{"compound": "β-phase Ga2O3 (C2/m) at a doping level of 1.6×10²¹ cm⁻³ (Sn substituting for 4.17% of the Ga atoms)", "system": "periodic supercell, dopant charge state q = 0, site next to 6 O, undoped r2SCAN cell parameters, site point group m, SOC not included", "method": "TASK on r2SCAN geometries", "remark": "the same calculation in HSE06 missed its lab check", "calculated energy gap change due to doping, between the band edges of host character [eV]": -0.142}
{"compound": "ZnO (P63mc) with Mo on 2.78% of the Zn sites (1.2×10²¹ cm⁻³)", "system": "periodic array of neutral dopants, at the undoped r2SCAN lattice, site symmetry 3m, no spin-orbit coupling", "method": "HSE06 on r2SCAN geometries", "remark": "this method missed its lab check", "calculated energy gap change due to doping, between the band edges of host character [eV]": -0.226}
{"compound": "InAs (F-43m) at 6.25% Si occupancy of the In site (1.1×10²¹ Si atoms per cm³)", "system": "ordered neutral dopants, r2SCAN+rVV10 lattice parameters of the pristine host, spin-orbit coupling neglected", "method": "r2SCAN", "remark": "the same calculation in HSE06 missed its lab check", "calculated energy gap change due to doping, between the band edges of host character [eV]": -0.098}
{"compound": "B-substituted ZnO (P63mc, Zn-site dopant fraction 2.78%, dopant concentration 1.2×10²¹ cm⁻³)", "system": "periodic charge-neutral doping, pristine r2SCAN lattice constants, SOC not included", "method": "LAK on r2SCAN geometries", "remark": "the same calculation in HSE06 missed its lab check", "calculated energy gap change due to doping, between the band edges of host character [eV]": -0.050}
{"compound": "2H-WSe2 (space group P63/mmc) doped with 2.0×10²¹ cm⁻³ niobium occupying 12.5% of the tungsten sites", "system": "neutral dopants periodically arranged in the layered bulk, cell fixed to the undoped r2SCAN+rVV10 one, spin-orbit interaction omitted", "method": "HSE06 on r2SCAN+rVV10 geometries", "remark": "this method missed its lab check", "calculated energy gap change due to doping, between the band edges of host character [eV]": -0.173}
{"compound": "2H-WS2 (space group P63/mmc) doped with 2.3×10²¹ cm⁻³ arsenic occupying 6.25% of the sulfur sites", "system": "neutral dopants periodically arranged in the layered bulk, cell fixed to the undoped r2SCAN+rVV10 one, spin-orbit interaction omitted", "method": "r2SCAN on r2SCAN+rVV10 geometries", "remark": "the same calculation in HSE06 missed its lab check", "calculated energy gap change due to doping, between the band edges of host character [eV]": -0.151}
{"compound": "4H-SiC (P63mc) with Al on 2.78% of the C sites (1.3×10²¹ cm⁻³)", "system": "periodic array of neutral dopants, site beside 4 Si (quasi-cubic), at the undoped r2SCAN lattice, site symmetry 3m, no spin-orbit coupling", "method": "r2SCAN", "remark": "not checked against measurements; another form is close in energy, and other methods may prefer it", "calculated energy gap change due to doping, between the band edges of host character [eV]": 0.248}
{"compound": "InP (F-43m) with Bi on 6.25% of the P sites (1.2×10²¹ cm⁻³)", "system": "periodic array of neutral dopants, at the undoped r2SCAN+rVV10 lattice, no spin-orbit coupling", "method": "TASK on r2SCAN geometries", "remark": "the same calculation in HSE06 missed its lab check", "calculated energy gap change due to doping, between the band edges of host character [eV]": -0.211}
{"compound": "N-substituted GaAs (F-43m, 3.12% N occupancy on the As site, 6.9×10²⁰ cm⁻³)", "system": "periodic charge-neutral doping, pristine r2SCAN lattice constants, SOC not included", "method": "TASK on r2SCAN geometries", "remark": "the same calculation in HSE06 missed its lab check", "calculated energy gap change due to doping, between the band edges of host character [eV]": -0.631}
{"compound": "Si3Ge (P-4m2) with N on 6.25% of the Ge sites (7.5×10²⁰ cm⁻³)", "system": "ordered alloy, periodic array of neutral dopants, at the undoped r2SCAN lattice, site symmetry m, no spin-orbit coupling", "method": "r2SCAN", "remark": "not checked against measurements; another form is close in energy, and other methods may prefer it; other states lie between the host-like edges", "calculated energy gap change due to doping, between the band edges of host character [eV]": 0.056}
{"compound": "Sn-substituted Si3Ge (P-4m2, 6.25% of Ge atoms replaced, dopant density 7.5×10²⁰ cm⁻³)", "system": "neutral dopants arranged periodically in an ordered alloy, fixed undoped r2SCAN cell, without spin-orbit interaction", "method": "r2SCAN", "remark": "the same calculation in HSE06 missed its lab check", "calculated energy gap change due to doping, between the band edges of host character [eV]": -0.030}
{"compound": "InGaZnO4 (R3m) with Zr on 6.25% of the In sites (7.7×10²⁰ cm⁻³)", "system": "crystal with Ga and Zn in separate layers, periodic array of neutral dopants, at the undoped r2SCAN lattice, no spin-orbit coupling", "method": "TASK on r2SCAN geometries", "remark": "the same calculation in HSE06 missed its lab check", "calculated energy gap change due to doping, between the band edges of host character [eV]": 0.012}
{"compound": "SiGe (F-43m) with P on 3.12% of the Si sites (7.3×10²⁰ cm⁻³)", "system": "ordered alloy, periodic array of neutral dopants, at the undoped r2SCAN lattice, no spin-orbit coupling", "method": "LAK on r2SCAN geometries", "remark": "the same calculation in HSE06 missed its lab check", "calculated energy gap change due to doping, between the band edges of host character [eV]": -0.008}
{"compound": "S-substituted InAs (F-43m, 3.7% S occupancy on the As site, 6.6×10²⁰ cm⁻³)", "system": "ordered neutral dopants, r2SCAN+rVV10 lattice parameters of the pristine host, spin-orbit coupling neglected", "method": "LAK on r2SCAN geometries", "remark": "the same calculation in HSE06 missed its lab check", "calculated energy gap change due to doping, between the band edges of host character [eV]": -0.068}
{"compound": "Ge (Fd-3m) with As on 0.463% of the Ge sites (2.0×10²⁰ cm⁻³)", "system": "periodic array of neutral dopants, at the undoped r2SCAN lattice, no spin-orbit coupling, conduction band edge taken at L", "method": "LAK on r2SCAN geometries", "remark": "the same calculation in HSE06 missed its lab check", "calculated energy gap change due to doping, between the band edges of host character [eV]": -0.020}
{"compound": "Si (Fd-3m) with B on 1.56% of the Si sites (7.7×10²⁰ cm⁻³)", "system": "periodic array of neutral dopants, at the undoped r2SCAN lattice, no spin-orbit coupling", "method": "LAK on r2SCAN geometries", "remark": "the same calculation in HSE06 missed its lab check", "calculated energy gap change due to doping, between the band edges of host character [eV]": -0.013}
{"compound": "ZnO (P63mc) with La on 6.25% of the Zn sites (2.6×10²¹ cm⁻³)", "system": "periodic array of neutral dopants, at the undoped r2SCAN lattice, no spin-orbit coupling", "method": "HSE06 on r2SCAN geometries", "remark": "this method missed its lab check", "calculated energy gap change due to doping, between the band edges of host character [eV]": -0.210}
{"compound": "β-phase Ga2O3 (C2/m) at a doping level of 3.2×10²¹ cm⁻³ (Tl substituting for 8.33% of the Ga atoms)", "system": "periodic supercell, dopant charge state q = 0, site next to 6 O, undoped r2SCAN cell parameters, site point group m, SOC not included", "method": "r2SCAN", "remark": "the same calculation in HSE06 missed its lab check", "calculated energy gap change due to doping, between the band edges of host character [eV]": -0.283}
{"compound": "Si3Ge:Te (P-4m2, 4.17% of Si sites, [Te] = 1.5×10²¹ cm⁻³)", "system": "ordered alloy, periodic array of neutral dopants, site beside 2 Si and 2 Ge, at the undoped r2SCAN lattice, site symmetry mm2, no spin-orbit coupling", "method": "HSE06 on r2SCAN geometries", "remark": "this method missed its lab check; another form is close in energy, and other methods may prefer it", "calculated energy gap change due to doping, between the band edges of host character [eV]": -0.010}
{"compound": "Br-substituted ZnO (P63mc, O-site dopant fraction 6.25%, dopant concentration 2.6×10²¹ cm⁻³)", "system": "periodic charge-neutral doping, pristine r2SCAN lattice constants, SOC not included", "method": "TASK on r2SCAN geometries", "remark": "the same calculation in HSE06 missed its lab check", "calculated energy gap change due to doping, between the band edges of host character [eV]": -0.158}
{"compound": "Bi-doped Si (Fd-3m, 9.2×10²⁰ cm⁻³, 1.85 at.% substitutional Bi)", "system": "periodic charge-neutral doping, pristine r2SCAN lattice constants, SOC not included", "method": "r2SCAN", "remark": "the same calculation in HSE06 missed its lab check", "calculated energy gap change due to doping, between the band edges of host character [eV]": -0.060}
{"compound": "H-doped In2O3 (Ia-3, 4.17% of O sites substituted, 1.9×10²¹ cm⁻³)", "system": "periodic charge-neutral doping, pristine r2SCAN lattice constants, SOC not included", "method": "HSE06 on r2SCAN geometries", "remark": "this method missed its lab check", "calculated energy gap change due to doping, between the band edges of host character [eV]": 0.320}
{"compound": "β-phase Ga2O3 (C2/m) doped on O sites to F/(F + O) = 1.11 at.% (6.3×10²⁰ F atoms/cm³)", "system": "neutral dopant in a periodic supercell, site coordinated by 3 Ga (1 tetrahedral), undoped r2SCAN lattice parameters, Cs site symmetry, without SOC", "method": "TASK on r2SCAN geometries", "remark": "the same calculation in HSE06 missed its lab check; another form is close in energy, and other methods may prefer it", "calculated energy gap change due to doping, between the band edges of host character [eV]": -0.054}
{"compound": "ZnO (P63mc) with Ca on 2.78% of the Zn sites (1.2×10²¹ cm⁻³)", "system": "periodic array of neutral dopants, at the undoped r2SCAN lattice, no spin-orbit coupling", "method": "HSE06 on r2SCAN geometries", "remark": "this method missed its lab check", "calculated energy gap change due to doping, between the band edges of host character [eV]": 0.086}
{"compound": "Sb-substituted 4H-SiC (P63mc, 2.08% of Si atoms replaced, dopant density 1.0×10²¹ cm⁻³)", "system": "ordered neutral h-site dopants, 4 C neighbors, undoped-host lattice (r2SCAN), site sym. 3m, w/o SOC", "method": "HSE06 on r2SCAN geometries", "remark": "this method missed its lab check; another form is close in energy, and other methods may prefer it", "calculated energy gap change due to doping, between the band edges of host character [eV]": -0.051}
{"compound": "ZnO (P63mc) with Si on 2.78% of the Zn sites (1.2×10²¹ cm⁻³)", "system": "periodic array of neutral dopants, at the undoped r2SCAN lattice, no spin-orbit coupling", "method": "TASK on r2SCAN geometries", "remark": "the same calculation in HSE06 missed its lab check", "calculated energy gap change due to doping, between the band edges of host character [eV]": -0.182}
{"compound": "B-substituted Si3Ge (P-4m2, 0.694% of Si atoms replaced, dopant density 2.5×10²⁰ cm⁻³)", "system": "ordered alloy, periodic array of neutral dopants, site beside 4 Si, at the undoped r2SCAN lattice, site symmetry -42m, no spin-orbit coupling", "method": "r2SCAN", "remark": "the same calculation in HSE06 missed its lab check; another form is close in energy, and other methods may prefer it", "calculated energy gap change due to doping, between the band edges of host character [eV]": -0.022}
{"compound": "B-doped Ge (Fd-3m, 8.1×10²⁰ cm⁻³, 1.85 at.% substitutional B)", "system": "periodic dopants in the neutral charge state, undoped r2SCAN lattice vectors, spin-orbit effects omitted, bottom of the conduction band taken at L", "method": "LAK on r2SCAN geometries", "remark": "the same calculation in HSE06 missed its lab check", "calculated energy gap change due to doping, between the band edges of host character [eV]": -0.039}
{"compound": "InGaZnO4 (R3m) with W on 11.1% of the Zn sites (1.4×10²¹ cm⁻³)", "system": "crystal with Ga and Zn in separate layers, periodic array of neutral dopants, at the undoped r2SCAN lattice, site symmetry m, no spin-orbit coupling", "method": "LAK on r2SCAN geometries", "remark": "the same calculation in HSE06 missed its lab check", "calculated energy gap change due to doping, between the band edges of host character [eV]": 0.152}
{"compound": "Si3Ge (P-4m2) with P on 2.08% of the Ge sites (2.5×10²⁰ cm⁻³)", "system": "ordered alloy, periodic array of neutral dopants, at the undoped r2SCAN lattice, no spin-orbit coupling", "method": "r2SCAN", "remark": "the same calculation in HSE06 missed its lab check", "calculated energy gap change due to doping, between the band edges of host character [eV]": -0.021}
{"compound": "InGaZnO4 (R3m) with Ti on 25% of the In sites (3.1×10²¹ cm⁻³)", "system": "crystal with Ga and Zn in separate layers, periodic array of neutral dopants, at the undoped r2SCAN lattice, no spin-orbit coupling", "method": "TASK on r2SCAN geometries", "remark": "the same calculation in HSE06 missed its lab check; dopant states pin the Fermi level, so the carrier count is an estimate", "calculated energy gap change due to doping, between the band edges of host character [eV]": 0.222}
{"compound": "β-Ga2O3 (C2/m) with Ti on 2.5% of the Ga sites (9.5×10²⁰ cm⁻³)", "system": "periodic array of neutral dopants, site beside 6 O, at the undoped r2SCAN lattice, no spin-orbit coupling", "method": "LAK on r2SCAN geometries", "remark": "the same calculation in HSE06 missed its lab check; dopant states pin the Fermi level, so the carrier count is an estimate", "calculated energy gap change due to doping, between the band edges of host character [eV]": 0.081}